Q: What does HISS give for CdInAsS(112̄0) in R3m (6.3-Å-thick slab)?
A: The EA is 3.85 eV.